Simulation summary

Crystal & System & Theory & Remark & Result \\
\hline
amorphous HfO2 with 6.7 OH per nm² & reaction O-H* + HfCl4 → O-HfCl3* + HCl at a full inhibitor layer of benzoic acid (bound by PhCOOH + OH* → C7H5O2* + H2O; 5.0 per nm²), less one molecule per cell,, 1.19 nm² cell & r2SCAN+rVV10 & not checked against measurements; a surface atom is drawn up, over an unknown barrier; one patch of a glass that a learned potential made; the inhibitors move aside, over an unknown barrier & energy of the separated products relative to the separated reactants 0.32 eV \\
amorphous SiO2 with 4.1 OH per nm² & reaction [C8H17O3P]H* + Ru(EtCp)2 → [C8H17O3P]Ru(EtCp)* + EtCpH (Ru(EtCp)2 = bis(ethylcyclopentadienyl)ruthenium) at a full inhibitor layer of octylphosphonic acid (bound by OctPO3H2 + OH* → PC8H18O3* + H2O; 4.1 per nm²), 1.45 nm² cell & optB88-vdW//r2SCAN+rVV10 & not checked against measurements; from a constrained structure, not a true saddle; one patch of a glass that a learned potential made; the slab has a lower form & transition-state energy relative to the separated reactants 4.73 eV; ETS − EIS, with the adsorbed state as initial state (IS) 5.57 eV \\
W(110)-(2×1)-O (0.5 ML, threefold hollow sites) & reaction Mo(CO)6 → Mo(CO)5* + CO*, cell footprint 1.13 nm² & optB88-vdW//r2SCAN+rVV10 & not checked against measurements & energy of the adsorbed products relative to the separated reactants, with surface annealing -1.04 eV \\
bare ruthenium(0001) & reaction Hf(NMe2)4 → Hf(NMe2)3* + NMe2* (Hf(NMe2)4 = tetrakis(dimethylamido)hafnium) at a full inhibitor layer of diethyl disulfide (bound by Et2S2 → 2 C2H5S*; 2.5 per nm²), cell footprint 1.57 nm² & r2SCAN+rVV10 & the inhibitors move aside, over an unknown barrier & reacting Hf-N distance at the transition state 3.00 angstrom; reacting N-Ru distance at the transition state 2.20 angstrom \\